[r2SCAN+rVV10] AgBa7Ga5Se15 (P31c, trigonal): first-order pressure coefficient of the electronic gap = 54.9 meV/GPa, calculated bandgap volume deformation potential α_V = -1.86 eV, calculated dE_g^dir/d ln V = -1.86 eV, modulus of hydrostatic compression = 33.9 GPa
[DFT (r2SCAN)] FNa5O16Si4Tm4 (I-4, tetragonal) (remark: 4f levels left out): first-order pressure coefficient of the electronic gap = 59.5 meV/GPa, calculated bandgap volume deformation potential α_V = -7.44 eV, calculated dE_g^dir/d ln V = -7.65 eV, modulus of hydrostatic compression = 125 GPa
[r2SCAN+rVV10] Ge2Se4Si (P2_1/c, monoclinic): first-order pressure coefficient of the electronic gap = -227 meV/GPa, calculated bandgap volume deformation potential α_V = 4.27 eV, calculated dE_g^dir/d ln V = 4.33 eV, modulus of hydrostatic compression = 18.8 GPa
[DFT (r2SCAN)] PbTi3O7 (P21/m): first-order pressure coefficient of the electronic gap = -7.4 meV/GPa, calculated bandgap volume deformation potential α_V = 1.09 eV, modulus of hydrostatic compression = 147 GPa